DFT results

Within GGA-PBE, K2HCl (space group #166) is found to have an elastic constant C13 of 9.53 GPa, an elastic constant C33 of 26.35 GPa, an elastic constant C44 of 10.90 GPa, a Poisson's ratio (Hill average) of 0.247, a longitudinal speed of sound in a polycrystal of 3.948 km/s and a transverse speed of sound in a polycrystal of 2.287 km/s.